DFT results

Formula, Case, Theory, Length of the new Ge-H bond in the product (shorter of two) [Å], Length of the new Ge-H bond in the product (longer of two) [Å]
hydrogen-passivated Ge(100)-2×1 surface with one hydrogen atom on each dimer atom, "etch step (*Ge)2(*GeH)GeH + H2(g) → (*Ge)2GeH2 + *GeH2 (H2 breaking the Ge-Ge dimer bond), computational cell spanning 1.28 nm² in the surface plane", r2SCAN+rVV10, 1.53, 1.53